{"formula": "metathesis reaction Mo(C2H5)Cl3 + Zn(C2H5)2 → Mo(C2H5)2Cl2 + Zn(C2H5)Cl in the gas phase", "xc": "transition-state theory with Eckart tunneling on ωB97M-V//ωB97X-D3(BJ)", "remark": "not checked against measurements; overstated, as the saddle lies below the reactants", "log10 of the per-collision reaction probability at 100 °C in the high-pressure limit": -7.2, "log10 of the per-collision reaction probability at 200 °C in the high-pressure limit": -7.2, "log10 of the per-collision reaction probability at 300 °C in the high-pressure limit": -7.2, "log10 of the per-collision reaction probability at 400 °C in the high-pressure limit": -7.2}
{"formula": "β-gallia", "sg": "C2/m", "case": "zinc–beryllium complex (Zn_Ga–Be_Ga), in its lowest form at each charge", "xc": "DD-r2SCAN", "remark": "not checked against measurements", "trace of the relaxation volume tensor for q = -1, EF at the VBM [Å^3]": -2.9, "relaxation volume for q = -1, EF at the CBM [Å^3]": -10.1}
{"formula": "low quartz (silicon dioxide)", "case": "hydrogen–phosphorus complex (H_i–P_Si), net spin 0 μB at charge 0 and 1 μB at charge -1", "xc": "r2SCAN meta-GGA", "remark": "one charge is never the lowest (negative U)", "offset ΔQ of the potential energy curve minima for charge states 0 and -1 [amu^½ Å]": 5.50, "largest shift in atomic position between the relaxed 0 and -1 charge states [Å]": 0.60}
{"formula": "Ge(100)-(2×1) surface bearing one SH and one H per Ge–Ge dimer (all SH on the same side of the row) plus adsorbed atomic nitrogen", "case": "coverage 0.78 per nm², reacted: NH2 (with H2 from the surface, on Ge)", "xc": "RPBE-D3//r2SCAN+rVV10", "remark": "not checked against measurements; other products may be lower", "E_ads for reactive adsorption from the gas phase (negative if exothermic) [eV]": -4.75}
{"formula": "Rh(acac)3* → Rh(CH3C(O)CHC(CH2)O)(acac)2* + H* on Rh(211) with 10.1 H nm⁻² preadsorbed", "case": "1.78 nm² cell, acac: acetylacetonate", "xc": "harmonic transition-state theory on optB88-vdW//rev-vdW-DF2", "remark": "the same calculation in rev-vdW-DF2 missed its lab check on clean surfaces' barriers; may be too fast, as any rise to the separated fragments isn't counted", "log10 of the rate constant of the forward reaction in s⁻¹ at 200 °C": 6.7, "log10 of the rate constant of the forward reaction in s⁻¹ at 300 °C": 7.8, "log10 of the rate constant of the forward reaction in s⁻¹ at 400 °C": 8.6}
{"formula": "LaAlO3 perovskite", "case": "stress-free, space group Imma, pseudocubic axes a ≤ b ≤ c, single domain at 0 K and fixed strain", "xc": "DFT (PBEsol)", "remark": "not checked against measurements", "effective k value along c over ±1 MV/cm": 27.0, "induced dipole moment per unit volume along c in a 1 MV/cm field [μC/cm2]": 2.31, "stored energy density ∫E dP from 0 to 1 MV/cm along c [J/cm³]": 1.15}
{"formula": "amorphous Ga-Zn-O with Ga:Zn = 2:1", "case": "O atom (bonded to 3 Ga; 2.55 Å from the defect) at an O vacancy holding one H (charge -1; as H on metal; the missing O was bonded to 2 Ga and 1 Zn; nearest metals Zn at 1.8 Å, Ga at 1.8 Å, Ga at 2.4 Å, Ga at 3.0 Å and Ga at 3.2 Å)", "xc": "r2SCAN meta-GGA", "remark": "such values missed their lab check; a learned potential made the glass; it may ionize in a larger cell; metals trap two of the electrons", "¹⁷O QCC (C_Q) [MHz]": 4.09, "asymmetry parameter of the nuclear quadrupole interaction": 0.79}
{"formula": "hydroxylated m-ZrO2(-111) at a bridging OH coverage of 4.5 nm⁻²", "case": "surface Zr atom (bonded to 7 O, and to F of the adsorbate; 1.6 Å below the adsorbate-free surface's top heavy atom) beside intact adsorbed WF6, coverage 0.75 per nm²", "xc": "PBEsol ΔSCF on r2SCAN+rVV10 geometries", "remark": "its lab check passed, but had no case like this; its calibration, in a metal, may not carry over; a bond of the surface opens; less sure for a transition metal in a compound", "binding energy Eb of the zirconium 3d5/2 level with respect to the vacuum level of the surface without adsorbates (calibrated to one measured line) [eV]": 186.22}
{"formula": "β-Si3N4(0001) surface terminated with 6.0 NH2 and 6.0 NH per nm²", "case": "band of the bend of CH bonded to two C (mixed with the C-C stretch of CH bonded to two C; the highest in wavenumber of 9 such; one mode per cell) at the reacting site after the step N-H* + SiPh(OMe)3 → N-SiPh(OMe)2* + MeOH, 1.5 nm² cell", "xc": "DFT (PBEsol)", "remark": "such values missed their lab check in r2SCAN+rVV10; the product may have lower forms", "harmonic vibrational wavenumber ν̃ [cm⁻¹]": 1464}
{"formula": "uncovered (110) face of tantalum", "case": "C atom (in C4F2; bonded to 2 C, and to 3 Ta of the surface) of reacted hexafluorobutadiene (split into 4 × F (on Ta) and C4F2 (on Ta)), coverage 0.81 per nm²", "xc": "r2SCAN ΔSCF on r2SCAN+rVV10 geometries", "remark": "not checked against measurements; other products may be lower", "core-level C 1s binding-energy shift (relative to C bonded to 2 C and F in gaseous C4F6, after adding the adsorbate-free surface's work function) [eV]": -5.53, "initial-state part of the C 1s shift (relative to C bonded to 2 C and F in gaseous C4F6, after adding the adsorbate-free surface's work function) [eV]": -1.79, "final-state (screening) part of the C 1s shift (relative to C bonded to 2 C and F in gaseous C4F6, after adding the adsorbate-free surface's work function) [eV]": -3.74}
{"formula": "rhombohedral bismuth(III) telluride", "sg": "R-3m", "case": "substitutional niobium impurity at the bismuth site (Nb_Bi)", "xc": "G0W0 from r2SCAN + r2SCAN+rVV10 relaxation energies", "remark": "spin-orbit coupling matters here, and is left out; less sure for a partly filled d or f shell; a charge may not be stable; not converged with the cell's size; not checked against measurements", "charge-state transition level (2+/+) referenced to the VBM [eV]": 0.49}
{"formula": "the reaction MoF6(g) + 3/2 Si2H6(g) → Mo(s) + 3 SiF2(g) + 9/2 H2(g)", "xc": "r2SCAN+rVV10//rev-vdW-DF2", "remark": "this method missed its lab check, putting depositions too far uphill", "reaction energy (electronic) [eV]": -1.21, "reaction free energy at 200 °C with each gas at 1 bar [eV]": -4.69, "reaction free energy at 300 °C with each gas at 1 bar [eV]": -5.35, "reaction free energy at 400 °C with each gas at 1 bar [eV]": -6.01}
{"formula": "polar orthorhombic (Pca21) Hf0.75Zr0.25O2 with Al on 6.25% of the cation sites and compensating vacancies on 1.56% of the O sites", "case": "stress-free, one quasi-random Hf23Zr7Al2O63 cell, single domain, axis 1 the long one and 3 along the polarization as counted from fluorite", "xc": "HSE06 hybrid DFT", "remark": "not checked against measurements", "stiffness coefficient C11 [GPa]": 308, "stiffness coefficient C22 [GPa]": 399, "stiffness coefficient C33 [GPa]": 406, "stiffness coefficient C23 [GPa]": 132, "stiffness coefficient C13 [GPa]": 87, "stiffness coefficient C12 [GPa]": 120}
{"formula": "HZO (HfZrO4)", "sg": "Pc", "case": "substitutional sulfur impurity at the oxygen site (S_O), on the O site with 2 Hf + 2 Zr neighbours at a mean 2.19 Å, net spin 1 μB at charge +5 and 0 μB at charge +4, in a metastable form at charge +5", "xc": "HSE06 hybrid DFT", "remark": "it has rearranged away from the named sites; one charge is never the lowest (negative U); an unsure charge correction; a lower structure may be missing; such energies were too low in their lab check", "vertical PL energy, conduction band electron captured by the defect at q = +5 [eV]": 4.33}
{"formula": "O_i point defect near the interface of a-HfO2 on a-Al2O3", "case": "1.9 Å into the amorphous Al2O3 from interface 1, bonded to 1 Al + 2 Hf at charge +2, bonded to 2 Al + 1 Hf at charge -2", "xc": "r2SCAN meta-GGA", "remark": "one site in one model; a metastable level in HSE06; the defect moves or rebonds away from this site; not converged with the cell's size; its depth differs with its charge; the same calculation in HSE06 missed its lab check", "(-1/-2) charge transition level above the VBM of amorphous HfO2 [eV]": 1.21}
{"formula": "clean Pt(111) single-crystal surface", "case": "ordered monolayer of the thiol C11H25NS (R-SH → RS* + ½ H2, R = 11-aminoundecyl), 4.28 molecules per nm², 2 per cell", "xc": "rev-vdW-DF2", "number of gauche defects in the tails [per cell]": 0, "mean count of surface attachment bonds [per molecule]": 2, "average length of the bonds between the molecule's sulfur and surface platinum [Å]": 2.32}
{"formula": "hafnon (hafnium orthosilicate)", "case": "substitutional vanadium impurity at the hafnium site, net spin 2 μB at charge -1 and 3 μB at charge -2", "xc": "DD-r2SCAN", "remark": "such values missed their lab check", "emission FWHM at 0 K for electron capture in charge state -1 [eV]": 0.65, "emission FWHM at 0 K for hole capture in charge state -2 [eV]": 0.56}
{"formula": "Ge3≡Ge• dangling bond near the HfO2/Ge(001) interface", "case": "0.7 Å into the Ge from interface 2, the lower (001) face of Ge against HfO2, total charge 0, reaction: Ge-H + HF → Ge-F + H2", "xc": "r2SCAN meta-GGA", "remark": "one path at one site in one model; an end point may not be fully relaxed; more than one step, with one saddle converged; the path dips below its start; HSE06 and r2SCAN have different tops; only H's modes are counted; not checked against measurements", "ZPE correction to the forward barrier (H) [eV]": -0.087, "ZPE correction to Ea,fwd with D in place of H [eV]": -0.061, "zero-point energy correction to the reverse barrier for hydrogen [eV]": 0.016, "ZPE correction to the reverse activation energy (D) [eV]": 0.011, "ΔE_ZPE (reaction, H) [eV]": -0.102, "ΔZPE of reaction for D [eV]": -0.072}
{"formula": "sapphire (aluminium oxide)", "case": "zinc–hafnium complex (Zn_Al–Hf_Al), charge +1, spin 1/2, about C1 symmetry, nucleus: Zn with 6 O at 1.91 to 2.19 Å, part of the defect, 1.95 Å from the atom with the most spin", "xc": "HSE06 hybrid DFT", "remark": "HSE06, which gave the structure, may spread the hole too far", "⁶⁷Zn quadrupolar coupling constant CQ [MHz]": 35.5, "nuclear quadrupole coupling asymmetry η": 0.42, "Voronoi spin population of the atom [electrons]": 0.105, "s contribution to the site's PAW-sphere spin magnetisation [electrons]": -0.016, "net p-electron spin within the atom's projector augmented-wave sphere [electrons]": -0.005, "d contribution to the site's PAW-sphere spin magnetisation [electrons]": 0.131}
{"formula": "adsorbed 2-atom Bi cluster on hydroxylated monoclinic-phase HfO2(-111) carrying 2.3 terminal and 2.3 bridging OH per nm²", "case": "lowest form found, unreacted with the surface", "xc": "HSE06+D3(BJ)//r2SCAN+rVV10", "remark": "the same calculation in r2SCAN+rVV10 missed its lab check", "island binding energy per atom with respect to well-separated adatoms (> 0 if bound) [eV]": 1.01, "energy to remove one atom from the cluster as an isolated adatom [eV]": 2.02, "Eb = (E_slab + n E_atom − E_cluster/slab)/n [eV]": 1.91}
{"formula": "otherwise H-covered Si(110)", "case": "reaction I* + H* → HI(g) (recombinative desorption) at two bonded surface atoms (Si-I and Ge-H), 1.25 nm² cell", "xc": "HSE06-D3(BJ)//r2SCAN+rVV10", "remark": "its k-points omit Γ, so the gap may be too wide", "calculated E_LUMO − E_HOMO of the thin slab before the step (surface states counted) [eV]": 2.50, "energy of the slab's highest occupied state with respect to vacuum prior to reaction [eV]": -5.71, "vacuum-referenced LUMO level of the slab prior to the reaction [eV]": -3.21, "calculated thin-slab band gap with surface states for the product surface after any gaseous product has desorbed [eV]": 1.54, "highest occupied level of the slab relative to the vacuum level after the reaction and removal of any gaseous product [eV]": -5.44, "vacuum-aligned lowest empty level of the slab after reaction and purge of any gaseous product [eV]": -3.90}
{"formula": "gaseous AlMe2(iBu)", "case": "name: isobutyldimethylaluminium", "xc": "binary-encounter-Bethe (BEB) theory on G0W0 levels//ωB97X-D3(BJ)", "remark": "not checked against measurements", "electron-impact total ionization cross section (TICS) at 10 eV [Å²]": 0.0850, "electron-impact total ionization cross section (TICS) at 12 eV [Å²]": 0.746, "electron-impact total ionization cross section (TICS) at 15 eV [Å²]": 3.15, "electron-impact total ionization cross section (TICS) at 20 eV [Å²]": 8.46, "electron-impact total ionization cross section (TICS) at 30 eV [Å²]": 15.7, "electron-impact total ionization cross section (TICS) at 50 eV [Å²]": 21.1}
{"formula": "zinc-blende ZnS", "case": "vacancy-mediated copper diffusion on the zinc sublattice, path: the lowest for long-range travel, charge -2", "xc": "HSE06 hybrid DFT", "remark": "not checked against measurements", "lowest principal value of the elastic dipole difference, saddle point minus orientation-averaged ground state (positive = expansive) [eV]": -3.2, "ΔP2 (ΔP1 ≤ ΔP2 ≤ ΔP3), principal values of the saddle-point elastic dipole minus the orientation-averaged ground-state dipole, positive = expansive [eV]": -2.8, "highest principal value of the activation elastic dipole tensor (saddle point minus orientation-averaged ground state, positive for expansion) [eV]": 1.6}
{"formula": "wurtzite-type GaN with beryllium substituted on 25% and germanium on 25% of the cation sites", "case": "stress-free, one quasi-random Ga24Be12Ge12N48 cell, lowest unconstrained path found for polarization reversal in 48 formula units", "xc": "r2SCAN+rVV10", "remark": "not checked against measurements", "polarisation switching barrier [meV per formula unit]": 102.3}